Pt<sub>2</sub>ZrLaGe<sub>2</sub> (space group P-3m1, trigonal) | SevenNet-l3i5 (machine-learned potential) | formation energy per atom -1.04 eV/atom